Simulation summary

crystal, symmetry, case, theory, remark, result
reaction HMe-amd* → Me-amd* + H* on Ni(111), -, "HMe-amd: N,N'-dimethylacetamidine, Me-amd: N,N'-dimethylacetamidinate", harmonic transition-state theory on optB88-vdW//rev-vdW-DF2, the same calculation in rev-vdW-DF2 missed its lab check on barriers, "log10 k_fwd (s⁻¹) at 200 °C 9.9; log10 k_fwd (s⁻¹) at 300 °C 10.7; log10 k_fwd (s⁻¹) at 400 °C 11.3; log₁₀(k_−1/s⁻¹), reverse step, per site with θ = 1 for each reacting adsorbate, T = 300 °C 5.9; log10 of the reactive sticking probability at 300 °C 0.0"
reaction SeHBr⁺(g) → SeH(g) + Br⁺(g), -, -, ωB97M-V//ωB97X-D3(BJ), not checked against measurements, dissociation energy at 0 K 4.45 eV
CuBi, Pmma, "r2SCAN structure, axes b < a < c", LAK, "without dispersion, so weakly bound layers or chains may lie too far apart", "ρ₀λ product along a (constant mean free path approximation) 12.3 ×10⁻¹⁶ Ω m²; b-axis ρ₀λ figure of merit in the constant-mean-free-path approximation 16.4 ×10⁻¹⁶ Ω m²; ρ₀λ product along c (constant mean free path approximation) 100 ×10⁻¹⁶ Ω m²; ρ×λ figure of merit (constant mean free path, from the isotropic average of the conductivity tensor) 19.6 ×10⁻¹⁶ Ω m²"
Cu, Fm-3m, "Si-H pair (Si on Cu's site and interstitial H), 108-site supercell, 2.19 Å apart, sharing 4 host neighbours, H beside 5 Cu", PBEsol on rescaled r²SCAN geometries, not checked against measurements, Eb (positive if bound) -0.342 eV
ion-pair production in the gas phase (e + RuF(CO)2 → CO⁺ + RuF(CO)⁻ + e), -, -, CCSD(T)//ωB97X-D3(BJ), not checked against measurements, minimum energy thermochemically required for the reaction at 0 K 13.87 eV
hydrogen interstitial (H_i) in a-InGaZnO4 quenched at a rate of 270 K/ps, -, "168-atom supercell, sample 7, EF at the CBM, referenced to ½H2", HISS, a learned potential made the glass; not checked against measurements, "lowest defect formation energy over all sites, charge state +1 -0.88 eV; formation energy at the most stable site in charge state -1 (hydride only at charge -1) 0.31 eV"
gas-phase dissociation AlCl2(NEt2) → AlCl(NEt2) + Cl, -, -, ωB97M-V//ωB97X-D3(BJ), not checked against measurements, "bond strength (BDE, 0 K) 5.21 eV"
amorphous GaZnO_x (Ga/Zn = 1/5), -, "Zn atom (bonded to 4 O; to 5 O without the defect; 2.70 Å from the defect) at an O vacancy holding one H (charge -1; as H on metal; the missing O was bonded to 4 Zn; nearest metals Zn at 1.7 Å, Zn at 2.1 Å, Zn at 2.2 Å, Zn at 2.7 Å and Ga at 3.1 Å)", LAK on r²SCAN geometries, "such values missed their lab check; a learned potential made the glass; it may ionize in a larger cell; metals trap two of the electrons, and in HSE06 such forms are almost never as stable as charge +1", ⁶⁷Zn quadrupolar coupling constant C_Q 23.2 MHz
H2O2 + GeH(GeH3)2(SiH3) reaction yielding H2O + GeH(GeH3)2(OSiH3) in water, -, "1 M in pure H2O, no dissociation, no explicit solvent waters", LC-ωPBE-D3(BJ)/SMD//B3LYP-D4, checked against only a few measurements, change in Gibbs energy on reaction at 25 °C -407.7 kJ/mol
SiHCl2(ads) → SiHCl(ads) + Cl(ads) on CoSi(100) with mixed Co/Si termination, -, -, r²SCAN+rVV10//rev-vdW-DF2, the same calculation in rev-vdW-DF2 missed its lab check; the slab's lower magnetic state isn't used, forward activation barrier from the adsorbed reactant 0.19 eV
amorphous HfO2 (6.7 F nm⁻²), -, "reaction Hf(HCOO)4* → Hf vacancy + Hf(HCOO)4(g) at a top Hf atom (originally bonded to 5 F and 1 O), simulation cell with a 1.19 nm² cross-section parallel to the surface", r²SCAN+rVV10, "not checked against measurements; a state may be metastable; one patch of a glass that a learned potential made; the surface is metastable, as it has a lower form", E_des(etch product) 5.42 eV
Si substituting for Co at the coincidence interface of Si-terminated CoSi2(111) with Ru(0001), -, "substituting for Co 1.4 Å from the interface plane, one antisite atom per 0.86 nm², matched at 7:13 surface cells, rotated by 5.2°, Ru strained by 2% and 2%", r2SCAN, "not checked against measurements; an idealized interface, with no sites tried inside the Ru", segregation energy relative to a substitutional site in bulk CoSi2 (negative = favorable segregation) 0.01 eV